Simulation summary

formula & system & method & result \\
\hline
the second intermediate in the aqueous cleavage of the Ti-N bond of TiF3-NHTi(OH)3 (a cluster model of the oxidised surface of a nitride of Ti) by HF with H3O⁺ & 3 further explicit waters, etchant at 1 mol/L, its parts already together, a path on which the metal first binds the new group; at this point: with the bond whole and a new group other than water on the metal & ωB97M-V/SMD//B3LYP-D4 & WBI of the Ti–N bond to the leaving group 0.63; IAO partial charge of the central Ti 1.64 e; partial charge on the leaving nitrogen from intrinsic atomic orbital analysis -0.90 e; Ti–O Wiberg index for the newly created bond 0.29 \\
second transition state in the aqueous cleavage of the Ti-N bond of Ti(NH2)3-NHTi(NH2)3 (a cluster model of a nitrogen-rich nitride of Ti) by H3PO4 & 3 further explicit waters, etchant at 1 mol/L, a path on which the metal first binds the new group; at this point: Ti-O forms and Ti-N breaks & ωB97M-V/SMD//B3LYP-D4 & WBI of the Ti–N bond to the leaving group 0.04; IAO partial charge of the central Ti 1.37 e; partial charge on the leaving nitrogen from intrinsic atomic orbital analysis -0.94 e \\